According to r2SCAN, a Mg-for-In substitution in Ti₂InN MAX phase (on 1 of 8 sublattice sites) has an a-axis length of 3.068 Å, a c of 14.04 Å, a ⟨d_NN⟩ (dopant site, 12-fold coordination) of 3.030 Å and a relative variation of the volume per atom of 0.038 %.
At the PBEsol level, a slab model of the (010) surface of intermetallic MgIn₃Sn₂ (thickness: approx. 14 Å, indexing: ordered cell) shows an a-axis length of 4.382 Å, a lattice constant b of 4.794 Å, a mean NN distance of 3.153 Å and a distance between the outermost atomic planes of 11.76 Å.
According to PBEsol, a slab model of the (112̄0) surface of intermetallic BaPdAgZn (thickness ≈ 9 Å) has an a-axis length of 6.078 Å, a lattice constant b of 7.756 Å, a mean NN distance of 2.726 Å and a distance between the outermost atomic planes of 7.091 Å.
According to r2SCAN, Nb substituting for V in CaV2O5 [Pmmn] (25% Nb) (remark: not the ground state) has an a-axis length of 3.651 Å, a lattice constant b of 11.46 Å, a c of 4.899 Å, a d_avg (doped site to nearest atom) of 1.785 Å and a relative variation of the volume per atom of 2.536 %.
At the r2SCAN level, yttrium platinum silicide (Y₃Pt₂Si₃) [Cmcm] shows an a-axis length of 4.267 Å, a lattice constant b of 10.33 Å and a c of 14.21 Å.
At the r2SCAN level, Zn₃S₂Se [Pm] shows an a-axis length of 6.712 Å, a lattice constant b of 3.876 Å and a c of 9.491 Å.
At the r2SCAN level, a Cd-for-Al substitution (next to 6 Al and 6 V) in intermetallic V₂Al₃ [P4/m] (on 1 of 18 sublattice sites) shows an a-axis length of 6.043 Å, a c of 3.951 Å, a ⟨d_NN⟩ (dopant site, 12-fold coordination) of 2.785 Å and a relative variation of the volume per atom of 1.213 %.
At the r2SCAN level, a Ba-for-Rb substitution in rubidium gold carbide (RbAuC₂) [P4/mmm] (on 1 of 8 sublattice sites) shows an a-axis length of 4.438 Å, a c of 5.184 Å, a ⟨d_NN⟩ (dopant site, 8-fold coordination) of 3.063 Å and a relative variation of the volume per atom of -2.606 %.
At the r2SCAN level, elpasolite-type K₂LiFeF₆ [Fm3̄m] shows an a-axis length of 7.981 Å.
According to HSE06, a Na-for-Ta substitution in M'-type yttrium orthotantalate (with 12.5% sodium) has an a-axis length of 5.182 Å, a lattice constant b of 5.427 Å, a c of 5.343 Å, a ⟨d_NN⟩ (dopant site, 6-fold coordination) of 2.257 Å and a relative variation of the volume per atom of 1.533 %.
At the r2SCAN level, an As-for-Te substitution (site 5 of 5) in Cd₄Hg₂SeTe₅ [P3m1] (on 1 of 15 sublattice sites) shows an a-axis length of 4.569 Å, a c of 22.38 Å, a ⟨d_NN⟩ (dopant site, 4-fold coordination) of 2.576 Å and a relative variation of the volume per atom of -1.504 %.
According to r²SCAN+D3(BJ), tantalum niobium molybdenum selenide (Ta₂NbMoSe₈) [Imm2] has an a-axis length of 3.419 Å, a lattice constant b of 25.80 Å and a c of 5.923 Å.
At the r2SCAN level, a Hg-for-Ga substitution (site 4 of 5) in Ga₅Al₃As₄Sb₄ [Cm] (with 20% mercury) shows an a-axis length of 27.95 Å, a lattice constant b of 4.165 Å, a c of 7.242 Å, a ⟨d_NN⟩ (dopant site, 4-fold coordination) of 2.734 Å and a relative variation of the volume per atom of 1.590 %.
According to r2SCAN, Cd substituting for Ag (site 2 of 2) in AuAg2GeSe4 [I-4] (1 in 8) has an a-axis length of 5.896 Å, a c of 11.81 Å, a ⟨d_NN⟩ (dopant site, 4-fold coordination) of 2.702 Å and a relative variation of the volume per atom of 0.565 %.
At the r²SCAN+D3(BJ) level, Hf4Zr2Ti2AsS15 [P1] shows an a-axis length of 7.182 Å, a lattice constant b of 7.186 Å and a c of 12.02 Å.
At the r2SCAN level, a Sr-for-Ba substitution in intermetallic BaMg₂ [P6₃/mmc] (on 1 of 12 sublattice sites) shows an a-axis length of 6.639 Å, a c of 10.55 Å, a ⟨d_NN⟩ (dopant site, 16-fold coordination) of 3.882 Å and a relative variation of the volume per atom of -0.602 %.
According to r2SCAN, an O-for-N substitution (site 3 of 3) in scandium aluminum nitride (Sc₃Al₂N₅) [R3̄m] (on 1 of 20 sublattice sites) has an a-axis length of 3.065 Å, a c of 37.45 Å, a ⟨d_NN⟩ (dopant site, 6-fold coordination) of 2.213 Å and a relative variation of the volume per atom of -0.167 %.
At the r2SCAN level, Al₈C₃N₄ [R3̄m] shows an a-axis length of 3.213 Å and a c of 55.38 Å. Measurements on it find a = 3.211 Å.
According to r2SCAN, a Ga-for-As substitution (site 1 of 3) in lanthanum rhodium cobalt arsenide (La₂RhCo₃As₄) [C222] (on 1 of 12 sublattice sites) has an a-axis length of 5.980 Å, a lattice constant b of 6.001 Å, a c of 9.556 Å, a ⟨d_NN⟩ (dopant site, 4-fold coordination) of 2.427 Å and a relative variation of the volume per atom of -0.004 %.
According to r2SCAN, a Be-for-Cu substitution in delafossite copper(I) gallium oxide (with 25% beryllium) has an a-axis length of 3.025 Å, a c of 16.81 Å, a ⟨d_NN⟩ (dopant site, 2-fold coordination) of 1.534 Å and a relative variation of the volume per atom of 1.137 %.
According to r2SCAN, hafnium silicide (Hf₅Si₃) [P6₃/mcm] has an a-axis length of 7.863 Å and a c of 5.480 Å. In experiments on Hf5Si3 (P63/mcm), a = 7.89, c = 5.55 Å (Mn5Si3 type).
According to r2SCAN, Ti2Ir2Sn [P4/mbm] has an a-axis length of 7.467 Å and a c of 2.974 Å.
At the r2SCAN level, niobium tungsten oxide (NbWO₄) [I4₁md] shows an a-axis length of 6.926 Å, a c of 5.719 Å, a density ρ of 8.249 g/cc, a mean NN distance of 1.993 Å and a shortest interatomic distance of 1.931 Å.
At the r2SCAN level, KNa2YCl6 [R3] shows an a-axis length of 7.107 Å and a c of 19.33 Å.
According to PBEsol, an In-for-Ca substitution in calcium molybdenum oxide (Ca₆MoO₈) [I4/mmm] (on 1 of 12 sublattice sites) has an a-axis length of 6.647 Å, a c of 9.412 Å, a ⟨d_NN⟩ (dopant site, 6-fold coordination) of 2.343 Å and a relative variation of the volume per atom of 0.151 %.
According to r2SCAN, Hf₆Ta₂C₅N₃ [Pm] has an a-axis length of 5.596 Å, a lattice constant b of 3.224 Å and a c of 10.67 Å.
At the r2SCAN level, hafnium titanium niobium germanide (HfTiNb₂Ge₂) [Fmm2] (remark: doubtful: the k-mesh, or the interpolation on it, may be too coarse) shows an a-axis length of 5.381 Å and a lattice constant b of 5.392 Å.
At the r2SCAN level, a Ni-for-Si substitution (3-fold site) in lanthanum platinum silicide (LaPtSi₂) [C2/c] (on 1 of 16 sublattice sites) shows an a-axis length of 4.360 Å, a lattice constant b of 16.98 Å, a c of 4.245 Å, a ⟨d_NN⟩ (dopant site, 3-fold coordination) of 2.436 Å and a relative variation of the volume per atom of -0.232 %.
At the r2SCAN level, a Ge-for-As substitution in Ga₃AlP₂As₂ [P4̄m2] (on 1 of 8 sublattice sites) shows an a-axis length of 3.921 Å, a c of 11.22 Å, a ⟨d_NN⟩ (dopant site, 4-fold coordination) of 2.434 Å and a relative variation of the volume per atom of 0.143 %.
At the r2SCAN level, lanthanum nickel silicide (LaNi₆Si₄) [P6̄m2] shows an a-axis length of 6.618 Å and a c of 3.767 Å.
At the r2SCAN level, a Sn-for-Ga substitution (site 1 of 6) in InGa₆P₃As₄ [Cm] (on 1 of 18 sublattice sites) shows an a-axis length of 6.964 Å, a lattice constant b of 4.022 Å, a c of 22.93 Å, a ⟨d_NN⟩ (dopant site, 4-fold coordination) of 2.591 Å and a relative variation of the volume per atom of 1.715 %.
At the r²SCAN+rVV10 level, AlIn₃N₃As [Pm] shows an a-axis length of 5.844 Å, a lattice constant b of 3.511 Å, a c of 6.461 Å, a density ρ of 6.129 g/cc, a mean NN distance of 2.106 Å and a mean Al–neighbor distance (3 nearest neighbors) of 1.951 Å.